First-principles data

SevenNet-l3i5 (machine-learned potential) predicts that YSc2N3 in P-3m1, no. 164 has a heat of formation of -1.83 eV per atom. LDA predicts that β-silicon nitride has a calculated band gap of 4.20 eV. Measurements on Si3N4 (amorphous) find a band gap of 5.0 eV (stoichiometric). PBE gives MgZnSe2 in P63mc a heat of formation of -0.97 eV per atom. LDA gives zirconia in Pca2_1, no. 29 (+2% biaxial strain in the (100) plane, other dimensions held) a hole eff. mass (directional harmonic avg.) of 1.732 m0.